vacuum-separated Hf0.5Zr0.5O2 (001) slab containing 4 cation planes and constructed from the tetragonal structure (space group P42/nmc), 3.6 x 3.6 x 5.2 Å reference cell for hkl, interleaved Hf and Zr planes, top and bottom surfaces each with 2 H2O adsorbed per 26 Å² cell
functional: one-shot HSE06 on r²SCAN+rVV10 orbitals and geometries
remark: this method missed its lab check; it may have no barrier to the lower form; sensitive to the arrangement of H; only metastable; the k-mesh can miss a band edge
ionisation energy (from the bulk band edge, face with the higher vacuum level): 6.74 eV
ionisation energy (from the bulk band edge, face with the lower vacuum level): 6.17 eV

vacuum-separated ZrO2 (101) slab containing 8 cation planes and constructed from the tetragonal structure (space group P42/nmc), (a, b, c) = (3.6, 3.6, 5.2) Å for indexing, 2:1 F-for-O exchange on both faces, 4 O replaced per face per 45 Å² cell
functional: r²SCAN+rVV10
remark: the same calculation in HSE06 missed its lab check; it may have no barrier to the lower form; only metastable; the k-mesh can miss a band edge
ionisation energy (from the bulk band edge, face with the higher vacuum level): 9.26 eV
ionisation energy (from the bulk band edge, face with the lower vacuum level): 9.23 eV

Pca2_1 HfO2 (110) slab in vacuum (6 cation layers), polar axis along c, clean surfaces
functional: r²SCAN+rVV10
remark: the same calculation in HSE06 missed its lab check; the k-mesh can miss a band edge
ionisation energy (from the bulk band edge, mean of both faces): 6.25 eV